Computed values

When triclinic CuAg2PO4 (P1) is calculated with DFT-PBEsol, the formation energy is -1.1 eV/atom.
We ran MACE-MPA-0 (machine-learned potential) on tetragonal ZnFe6Ge (P4/mmm) and found that its bulk modulus B is 164 GPa.